At the optB88-vdW level, Nb3W (space group Pm-3n) shows a density of states within about 0.2 eV of the Fermi level of 1.239 states/eV per atom.
At the OFR2 level, BiIn2SbTe6 (space group Cm) (+2.25% shear strain between [100] and [010]) (remark: doubtful: the k-mesh, or the interpolation on it, may be too coarse) shows a density of states within about 0.2 eV of the Fermi level of 0.096 states/eV per atom.